Calculated properties

[LAK on r2SCAN geometries] non-crystalline In-Ga oxide of metal composition In:Ga = 1:5, H atom (of a hydroxyl; nearest O at 0.995 and 1.69 Å; its O has Ga at 1.96 Å (which has 5 O), In at 2.15 Å (6 O)) at interstitial H (charge +1; as a hydroxyl; nearest metals Ga at 2.4 Å, Ga at 2.5 Å, In at 2.5 Å, Ga at 2.8 Å and Ga at 2.9 Å) (remark: such values missed their lab check, which had only other elements; a learned potential made the glass): ²H quadrupolar coupling constant (C_Q) = 0.198 MHz, asymmetry parameter η of the electric field gradient tensor = 0.12
[TASK on r2SCAN geometries] InGaZnO4 (R3m) with Hf on 6.25% of the Zn sites (7.7×10²⁰ cm⁻³), crystal with Ga and Zn in separate layers, periodic array of neutral dopants, at the undoped r2SCAN lattice, no spin-orbit coupling (remark: not checked against measurements): penetration of the Fermi level into the conduction band = 1.323 eV
[PBE0-D3(BJ)] gas-phase reaction Hf(OiPr)4 + H2O → Hf(OH)(OiPr)3 + iPrOH (remark: not checked against measurements): 298 K reaction enthalpy = 11.9 kJ/mol, reaction entropy ΔSr (298 K, 1 bar) = 44 J/(mol K)
[LAK + Boltzmann transport with a constant mean free path] Os2B3 in P63/mmc, hexagonal, structure optimized with r2SCAN (remark: not checked against measurements): relative resistivity change in a transverse magnetic field (orbital effect, averaged over three axes, B times mean free path of 100 T nm) = 0.33 %, relative resistivity change in a transverse magnetic field (orbital effect, averaged over three axes, B times mean free path of 1000 T nm) = 16 %, orbital LMR at B × MFP = 100 T nm (mean of three axes) = 0.086 %, orbital LMR at B × MFP = 1000 T nm (mean of three axes) = 3.3 %
[r2SCAN meta-GGA] monoclinic (P21/c) HfO2 with Sc on 6.25% of the cation sites and Nb on 6.25% of the cation sites, stress-free, one quasi-random Hf28Sc2Nb2O64 cell (remark: not checked against measurements): total energy relative to the ferroelectric orthorhombic phase (Pca21) = -60.9 meV per formula unit
[transition-state theory on ωB97M-V//r2SCAN+rVV10] SiOCH, modeled as methylated amorphous SiO2 with 2.8 Si-CH3 and 1.4 OH per nm², reaction O-H* + Hf(NMe2)4 → O-Hf(NMe2)3* + HNMe2 (Hf(NMe2)4 = tetrakis(dimethylamido)hafnium), 1.45 nm² periodic slab, gas held at 10 Pa (remark: not checked against measurements; an upper limit; one patch of a glass that a learned potential made; the slab may have a lower form): −kB d ln k_des/d(1/T) of the gaseous product at 250 °C = 0.75 eV, log10[k_des(product) (s⁻¹)] at 250 °C = 10.5
[r2SCAN+rVV10] wz-ZnO:Li,Sc with 16.7% Li and 16.7% Sc as percentages of all cation sites, zero stress, one Zn32Li8Sc8O48 special quasirandom structure (SQS) (remark: not checked against measurements): ε⊥(0) relative to c at fixed strain = 9.01, εzz (static, z ∥ c) at constant strain = 13.44
[RPBE//rev-vdW-DF2] cyclo[CH(CH(CH3)2)CH2CH2CH(CH3)CH2CH2] adsorbed on Ru(10-15) (remark: the same calculation in rev-vdW-DF2 missed its lab check): Ead (negative = bound) = 0.48 eV, energy of formation from CH4(g) and H2(g) = 8.53 eV
[RPBE] ε-CoSi, copper on the cobalt site (CuCo) (remark: not checked against measurements): minimum principal component of the elastic dipole tensor (positive = expansive) = 3.0 eV, intermediate eigenvalue of the elastic dipole tensor (positive for lattice expansion) = 3.0 eV, largest principal value of the elastic dipole tensor (positive for lattice expansion) = 5.1 eV
[r2SCAN meta-GGA] t-phase HfO2 (space group P42/nmc) with 6.25 cation% Ce, zero stress, one Hf30Ce2O64 special quasirandom structure (SQS) (remark: the same calculation in r2SCAN+rVV10 missed its lab check; functionals disagree widely): εr^S (static, mean) = 118.7, smallest principal component of the clamped static dielectric tensor = 18.3, second-largest principal static permittivity at constant strain = 165.1, maximum principal value of the clamped static dielectric tensor (constant strain) = 172.7
[ωB97M-V/SMD//B3LYP-D4] third transition state in the aqueous oxidation of the Si-Si bond of SiH2(OH)-SiH2OH (a cluster model of silicon) by H2O2, 3 further explicit waters, etchant at 1 mol/L, multistep oxidation; at this point: 2 Si-O bonds form, Si-Si breaks, O-O breaks and 2 H transfers: WBI of the Si–Si bond to the leaving group = 0.67, intrinsic atomic orbital partial charge on the central silicon atom = 0.91 e, IAO-derived partial atomic charge on the Si being displaced = 0.89 e, forming-bond Si–O Wiberg index = 0.10
[HSE06 hybrid DFT] α-Al2O3, nickel on the aluminum site (NiAl), ground-state configuration in each charge state (remark: the supercell may bias an open shell's anisotropy; not checked against measurements): rate of change of formation energy with (001) in-plane biaxial tensile strain at charge 0 = -33 meV/%, strain derivative of the defect formation energy for uniaxial stress along [100] (tensile strain positive), charge state 0, minimum over defect orientations = -41 meV/%, strain derivative of the defect formation energy for uniaxial stress along [100] (tensile strain positive), charge state 0, maximum over defect orientations = 12 meV/%
[r2SCAN+rVV10] one W atom on a free-standing trigonal-prismatic (1H) WSe2 monolayer missing one Se atom from its upper face (remark: this method missed its lab check): binding strength at the deepest site, measured from the isolated atom (positive if bound) = 4.79 eV, energy of the transition state for crossing the sheet, with the free atom as zero = -0.91 eV, E_f at the lowest-energy site (μ_W = bulk W) = 3.57 eV, energy at the through-sheet saddle point with respect to bulk tungsten = 7.45 eV, energy at the most stable site relative to an adatom on the pristine sheet = -3.61 eV, energy at the through-sheet saddle point with respect to an adatom on the defect-free sheet = 0.28 eV
[harmonic transition-state theory on r2SCAN+rVV10//rev-vdW-DF2] HN(CH3)2* → CH3NHCH2* + H* on Co(0001) (remark: the same calculation in rev-vdW-DF2 missed its lab check on barriers): log₁₀ of the forward rate constant kf (s⁻¹) at 200 °C = 3.8, log₁₀ of the forward rate constant kf (s⁻¹) at 300 °C = 5.4, log₁₀ of the forward rate constant kf (s⁻¹) at 400 °C = 6.4, log10 of the backward rate constant in site⁻¹ s⁻¹ at 300 °C and unit coverages = 4.0, common logarithm of the reaction probability per molecule striking the surface from the gas at 300 °C = -1.4
[RPBE on r2SCAN+rVV10 geometries] one Ni atom on a free-standing 1H-WSe2 monolayer with an Se tetravacancy, two adjacent sites vacant in both the top and bottom faces (remark: the same calculation in r2SCAN+rVV10 missed its lab check): binding strength at the deepest site, measured from the isolated atom (positive if bound) = 3.43 eV, energy of the transition state for crossing the sheet, with the free atom as zero = -2.26 eV, energy at the most stable site relative to an adatom on the pristine sheet = -1.41 eV, energy at the through-sheet saddle point with respect to an adatom on the defect-free sheet = -0.24 eV
[RPBE on r2SCAN+rVV10 geometries] single Ir atom on free-standing monolayer 1H-WS2 with one S of the top layer substituted by O (remark: the same calculation in r2SCAN+rVV10 missed its lab check): energy of the transition state for crossing the sheet, with the free atom as zero = 2.05 eV, energy at the through-sheet saddle point with respect to an adatom on the defect-free sheet = 4.11 eV